First-principles data

compound, case, method, remark, (0/-1) charge transition level above the VBM of Si0.75Ge0.25 [eV]
O_i near the SiO2/Si-strained Si0.75Ge0.25(001) interface, "1.8 Å from interface 1 inside Si0.75Ge0.25, charge-dependent bonding: 2 Si at 0, 2 Si at -2", TASK, one site in one model; one charge is only metastable; its rebonding leaves an atom further out short of a bond; the defect moves or rebonds away from this site; its depth differs with its charge; the same calculation in HSE06 missed its lab check, 3.56